binary-encounter-Bethe (BEB) theory on G0W0 levels//ωB97X-D3(BJ) run on gaseous YOF, name: fluorooxoyttrium (remark: not checked against measurements) finished: total electron ionization cross section at 10 eV = 0.215 Å², total electron ionization cross section at 12 eV = 0.880 Å², total electron ionization cross section at 15 eV = 2.02 Å², total electron ionization cross section at 20 eV = 3.71 Å², total electron ionization cross section at 30 eV = 5.79 Å², total electron ionization cross section at 50 eV = 7.79 Å²